When the reaction hexyne → C6H10(CH3)* (in which the surface's Si-C bond parts, with what it took from the surface in brackets; hexyne = 3-hexyne) on methylated amorphous SiO2 with 2.8 Si-CH3/nm² and 1.4 OH/nm² (model of SiOCH) (1.45 nm² cell) is calculated with rev-vdW-DF2//r²SCAN+rVV10 (remark: r2SCAN+rVV10 missed its lab check on barriers; one patch of a glass that a learned potential made; the slab may have a lower form), the activation barrier (from the adsorbed state) is 3.55 eV and the transition-state energy (relative to the separated reactants) is 2.83 eV.